| formula | symmetry | case | method | remark | result |
|---|---|---|---|---|---|
| monoclinic HfO2 | P21/c | P on Hf's site, charge +1, C1 symmetry, local vibrational mode: the 2nd highest of 4 | DFT-r2SCAN | its lab check passed, but had no case like this | harmonic vibrational frequency 1012 cm^-1 |
| H2 adsorbed on Ru(0001) precovered with 1.9 dmbd per nm² | - | 1.59 nm² cell, dmbd: 2,3-dimethylbutadiene | RPBE//rev-vdW-DF2 | the same calculation in rev-vdW-DF2 missed its lab check on clean surfaces; an adsorbed state may be short-lived; it may split as it lands; the clean surface's cell may differ in width | coverage-induced change in adsorption energy from the clean surface (positive if weaker) 0.14 eV |
| reaction Pt(MeCp)(CH3)3(g) + SiH3CH3(g) → PtSi(s) + cyclo[C(CH2)CHCHCHCH](g) + 2 C2H4(g) + 4 H2(g) | - | - | ωB97M-V with measured sublimation enthalpies and rev-vdW-DF2's formation energy of the solid | this method missed its lab check | 298 K reaction enthalpy 0.31 eV |
| a free-standing (11-20) film of 10 cation layers cut from wurtzite (P63mc) GaN | - | with 3 HF taken up on each face per 29 Å² cell | PBEsol on r²SCAN+rVV10 geometries | not checked against measurements | specific surface energy (mean of both faces, relative to the crystal and free HF at 0 K) -1.11 J/m2; energy with respect to bulk wurtzite (P63mc) and gas-phase HF at 0 K -199.2 meV per cation; integral adsorption energy per HF, starting from the uncovered film (negative for exothermic uptake) -1.774 eV |
| amorphous InGaZnO4 (a-InGaZnO4) | - | O atom (neighbours Zn at 1.95 Å (which has 6 O), Ga at 1.95 Å (6 O), Zn at 2.00 Å (5 O), In at 2.17 Å (7 O)), sample 7, generated by quenching, no defect introduced | r²SCAN ΔSCF | not checked against measurements; a learned potential made the glass | O 1s chemical shift in binding energy, referenced to the average of all O sites in the defect-free film -0.80 eV |
| cubic RhAl | Pm-3m | freestanding (100) thin film (t = 0.74 nm), 5-atomic-layer slab with two Al-terminated surfaces | PBEsol on rescaled r²SCAN geometries | this method missed its lab check on elements' work functions | Φ 3.98 eV |
| gaseous HfCpMe | - | name: (cyclopentadienyl)(methyl)hafnium | ωB97M-V without VV10//ωB97X-D3(BJ) | not checked against measurements; spin-contaminated | isotropic static electronic polarizability 18.7 Å³ |
| cleavage of Ti(C2H4)Cl3* into TiCl3* and C2H4* on γ-TiAl(110) terminated by Al | - | - | harmonic transition-state theory on RPBE//rev-vdW-DF2 | - | log10 of the forward rate coefficient in s⁻¹ at 200 °C 7.4; log10 of the forward rate coefficient in s⁻¹ at 300 °C 8.4; log10 of the forward rate coefficient in s⁻¹ at 400 °C 9.1 |
| gas-phase dissociation InMe(SiH3)⁺ → In(SiH3) + CH3⁺ | - | - | ωB97M-V//ωB97X-D3(BJ) | not checked against measurements | energy change on dissociation at 0 K 5.13 eV |
| aqueous [NbOCl2(OH)2(H2O)]⁻ | - | distorted octahedral, singlet | B3LYP-D4/C-PCM with no outer waters | - | max. harmonic vib. freq. 3828 cm^-1 |
| Cu impurity at the Σ9 (221)[1-10] symmetric tilt grain boundary in face-centered cubic Al | - | substitutional at the most compressed Al site, one solute per 0.96 nm² | DFT-r2SCAN | this method missed its lab check | dopant or impurity segregation energy, bulk Al substitutional site as zero (negative if trapped) 0.01 eV |
| a-SiBCN containing 8 at.% H (Si28B24N54C8H10 cell) | - | reaction Si-C + HF → Si-F + H-C of one molecule with one Si-C bond, minimum encountered when sampling such bonds | r²SCAN+rVV10 | this method missed its lab check on reaction energies; the glass is a bond-switching model; this glass's gap and easiest reactions may be those of defects; the attacked bond doesn't fully break | ΔE_rxn (vs. free molecule + empty glass, negative = favourable) -3.54 eV |
| bare (110) face of RuAl | - | Mg atom (in C5H5Mg; bonded to 5 C, and to 2 Ru and Al of the surface) of reacted MgCp2 (split into C5H5Mg (on Al and Ru) and C5H5 (on Ru)), areal coverage of 1.00 per square nanometer | r²SCAN on r²SCAN+rVV10 geometries | other products may be lower | ground-state Bader charge of Mg 1.51 e; Bader charge of Mg with the core hole (hole charge included) 1.21 e; number of electrons gained by the adsorbate on core-hole formation from Bader analysis, which overestimates the charge transfer 1.25 |
| gas-phase formation of CoHCl and AlH2Cl from CoCl2 and AlH3 via ligand exchange | - | - | r²SCAN-D4//ωB97X-D3(BJ) | not checked against measurements | ΔHr(T = 298 K) 0.3 kJ mol⁻¹ |
| HexSH adsorbed on α-cristobalite SiO2(101) with 4.9 single silanols per nm² | - | molecular adsorption, coverage 0.61 nm⁻² | HSE06-D3//r²SCAN+rVV10 | the same calculation in r2SCAN+rVV10 missed its lab check | adsorption energy, negative when adsorption is favourable -0.90 eV |
| P at the Σ19 (116)[1-10] symmetric tilt grain boundary in bcc Mo | - | substituting for Mo, 3.27 solute atoms per nm² | r²SCAN + Landauer transport | this method missed its lab check on pure metals' clean boundaries; may not be converged | solute-induced increase in specific grain boundary resistance 0.165 fΩ m²; resistance-area product 1.02 fΩ m²; mean electron reflectivity 55.7 %; areal Landauer conductance 0.5486 ×10¹⁵ S/m² |
| tetragonal NbAs | I41md | freestanding (001) thin film (t = 1.77 nm), thickness: 12 atomic layers, termination: asymmetric (Nb on top), top-side adsorbate: ordered F at 8.3 atoms/nm², temperature: 300 K, transport axis: in-plane <100> with the lower conductance | RPBE on rescaled r²SCAN geometries | not checked against measurements | ballistic-limit G/W (chemical potential shift Δμ = -0.2 eV) 6.66 G₀/nm; ballistic-limit G/W (chemical potential shift Δμ = -0.1 eV) 5.52 G₀/nm; ballistic-limit G/W (chemical potential shift Δμ = +0.1 eV) 3.78 G₀/nm; ballistic-limit G/W (chemical potential shift Δμ = +0.2 eV) 3.35 G₀/nm |
| Hf(NMe2)4 adsorbed on 4H-SiC(0001), with one OH on each top Si atom | - | molecular adsorption, coverage 1.02 nm⁻² | RPBE-D3//r²SCAN+rVV10 | not checked against measurements; an idealized termination; at best metastable, as a reacted form is lower in r2SCAN+rVV10 | adsorption energy, negative when adsorption is favourable -0.69 eV |
| the gas-phase ion-pair formation e⁻ + pyrimidine → C4H3N2⁺ (SMILES [c]1cncnc1) + H⁻ + e⁻ | - | - | B2GP-PLYP-D3(BJ)//ωB97X-D3(BJ) | not checked against measurements | thermochemical onset at 0 K 13.14 eV |
| lanthanum- and titanium-doped Pca2_1 HfO2 with the two dopants on 12.5% and 6.25% of the cation sites respectively and 3.12% of the O sites vacant for charge compensation | - | fully relaxed, single Hf26La4Ti2O62 SQS | r²SCAN+rVV10 | the polar phase is strongly distorted | orientationally averaged static dielectric constant, clamped cell 25.6; long-axis (a) static dielectric constant, strain-clamped 21.8; clamped static relative permittivity along b 26.6; polar-axis (c) static dielectric constant, strain-clamped 28.3 |
| non-crystalline Si4O5N2 | - | reaction Si-N + NH3 → Si-NH2 + H-N of one molecule with one Si-N bond, representative scissile bond of 1.71 Å, attacked Si center 4-fold coordinated by N, departing N 3-fold by Si, angled 113° and 129° from that bond | PBE0-D3(BJ) on r²SCAN+rVV10 geometries | not checked against measurements; a learned potential made the glass; other bonds change too | energy of the unreacted molecule adjacent to the bond vs. the isolated molecule and guest-free glass 0.76 eV |
| SiGe (space group F-43m) doped with 7.3×10²⁰ cm⁻³ B occupying 3.12% of the Si sublattice | - | ordered alloy, neutral dopants in a periodic supercell, undoped r2SCAN lattice parameters, without SOC | TASK on r²SCAN geometries | not checked against measurements | rigid-band EV − EF of the undoped host at the same hole density 0.329 eV; N(EF) of the undoped host with rigid bands at the same hole concentration 3.6e+21 per eV per cm³ |
| reaction AlH(NH2)2(g) + e⁻ → Al(NH2)2⁺(g) + H⁻(g) + e⁻ | - | - | B2GP-PLYP-D3(BJ)//ωB97X-D3(BJ) | not checked against measurements | thermochemical onset at 0 K 9.74 eV |
| hexafluoroacetylacetone (enol) adsorbed on bare NiSi(010), in the setting Pnma, whose b is the shortest axis | - | molecular adsorption, coverage 0.89 nm⁻² | r²SCAN+rVV10 | the thin slab distorts; the surface is metastable, as it has a lower form | sum of the net atomic Bader charges over the adsorbate -1.90 e; adsorbate-induced work-function shift, Δφ 0.16 eV |